Simulation summary

the gas-phase dissociative ionization e⁻ + CrO2H(NMe2) → Cr(O)H(NMe2)⁺ + O + 2 e⁻ / PBE0-D3(BJ)//ωB97X-D3(BJ) (remark: not checked against measurements; the double hybrid and the other functionals disagree) / thermochemical threshold at 0 K: 12.98 eV
dissociative electron attachment to gas-phase ZrCl$_{3}$(NiPr$_{2}$) producing ZrCl$_{3}$⁻ and NiPr$_{2}$ / B2GP-PLYP-D3(BJ)//ωB97X-D3(BJ) (remark: not checked against measurements; a ground state's spin is unsure; spin-contaminated) / thermochemical threshold at 0 K: 2.86 eV
the gas-phase dissociative electron attachment e⁻ + La(NH2)(NMe2)2 → La(NH2)(NMe2)⁻ + NMe2 / B2GP-PLYP-D3(BJ)//ωB97X-D3(BJ) (remark: not checked against measurements) / thermochemical threshold at 0 K: 2.90 eV
gas-phase dissociative electron attachment e⁻ + AsMe2(OSiMe3) → AsMe2 + OSiMe3⁻ / B2GP-PLYP-D3(BJ)//ωB97X-D3(BJ) (remark: not checked against measurements) / thermochemical threshold at 0 K: 0.87 eV